Calculated properties

Al15RhTi8O40 (space group Cm) / DFT-r2SCAN / shear modulus 97 GPa / Young's modulus 251 GPa
La2N (space group R-3m) / r²SCAN+D4 / shear modulus 17 GPa / Young's modulus 45 GPa
NaBr (space group P63/mmc) / DFT-r2SCAN / shear modulus 4 GPa / Young's modulus 12 GPa; vs experiment: NaBr (Fm-3m): Young's modulus 29 GPa; NaBr (rock salt, Fm-3m): shear modulus 11.71 GPa (300 K, Hill average of single-crystal elastic constants, ultrasonic pulse)
TiMoTc2 (space group Fm-3m) / r²SCAN+rVV10 / shear modulus 132 GPa / Young's modulus 339 GPa
Sc5GaTe4 (space group Cmcm) / r²SCAN+rVV10 / shear modulus 37 GPa / Young's modulus 93 GPa
α-BiB3O6 (space group C2) / DFT-r2SCAN / shear modulus 32 GPa / Young's modulus 79 GPa
Hf24ZnGe15 (space group Imm2) / DFT-r2SCAN / shear modulus 91 GPa / Young's modulus 225 GPa
TlAl31N32 (space group P-43m) / DFT-r2SCAN / shear modulus 127 GPa / Young's modulus 317 GPa
LaVGe3 (space group P63/mmc) / DFT-PBEsol / shear modulus 77 GPa / Young's modulus 188 GPa
Ti4RuAg (space group P4/mmm) / DFT-r2SCAN / shear modulus 74 GPa / Young's modulus 189 GPa
Ni3AuSi6 (space group R-3m) / DFT-r2SCAN / shear modulus 66 GPa / Young's modulus 175 GPa
InSb3Se6 (space group P21/m) / r²SCAN+rVV10 / shear modulus 17 GPa / Young's modulus 42 GPa
ordered Cd0.125Zn0.875O (space group Cm) / DFT-r2SCAN / shear modulus 36 GPa / Young's modulus 101 GPa
Y6GeS4 (space group Cmcm) / r²SCAN+rVV10 / shear modulus 40 GPa / Young's modulus 104 GPa
Ti2TaGe2 (space group P4/mbm) / DFT-r2SCAN / shear modulus 98 GPa / Young's modulus 245 GPa
Sr2ZnAl3 (space group Cm) / DFT-r2SCAN / shear modulus 34 GPa / Young's modulus 83 GPa